Calculated properties

Crystal & Space group & Case & Method & Seebeck coefficient at 300 K and a carrier concentration of 1e+18 cm⁻³ [uV/K] & Seebeck coefficient at 300 K and a carrier concentration of 1e+19 cm⁻³ [uV/K] & Seebeck coefficient at 300 K and a carrier concentration of 1e+20 cm⁻³ [uV/K] & Seebeck coefficient at 300 K and a carrier concentration of 1e+21 cm⁻³ [uV/K] \\
\hline
lithium calcium antimonide (LiCaSb) & #62 & free carriers (electrons) & HSE06 + SOC & -525 & -330 & -153 & -40 \\